Task: estimate the optB88-vdW result for trigonal RuPt$_3$Ni$_2$ intermetallic (space group P3m1) (on the lattice of RuCo3Ni2).
Answer: net magnetic moment 0.2 μB per atom

Q: What does DFT (LDA) give for tetragonal Fe$_4$CoGa intermetallic (space group P4/mmm)?
A: The net magnetic moment is 1.8 μB per atom.